First-principles data

crystal  space group  system  theory  remark  result
H₂HfTe  R3m, #160  -  DFT-PBEsol  -  average volume per atom 13.3 Å³ per atom
HgCd4SeTe4  R3m  -  DFT-r2SCAN  -  average electron effective mass 0.05 m₀
LaO₂Y  R-3m, #166  P = 4.5 GPa  DFT-HSE06  -  calculated band gap Eg 0.00 eV
SrCu2SiS4  I-42m  -  DFT-r2SCAN  doubtful  average electron effective mass 0.51 m₀
Cd₆SSe₅  P31m, #157  -  B3LYP  doubtful: it includes the strain energy of another functional's geometry  CdS–CdSe mixing energy (P63mc endmembers as reference) 2.260 meV per atom
FeIrPt₂  Pmmm, #47  -  PET-OMat-S (machine-learned potential)  not the ground state; without LO-TO splitting  top zone-centre optical mode 201 cm⁻¹
As₂Cd  I4₁22, #98  -  PET-OMAD-S (machine-learned potential)  -  lowest zone-center optical phonon frequency (negative if imaginary) 45.61 cm⁻¹
Be₄Cd₂OSTe₄  C2, #5  -  DFT (LDA)  -  average electron effective mass 0.17 m₀
RbSbZn  P6₃/mmc, #194  cell parameters taken from KZnSb  M06-SX  -  calculated band gap Eg 1.36 eV
Ag₂O₆SiTe  R3, #146  -  MACE-MPA-0 (machine-learned potential)  -  average volume per atom 12.8 Å³ per atom
AsGa₅NP₃  Imm2, #44  -  B3PW91  -  calculated band gap Eg 1.65 eV
ordered Sr₀.₅Ca₀.₅IrSi  P4mm, #99  -  vdW-DF-C09  -  formation energy from the elements -0.80 eV per atom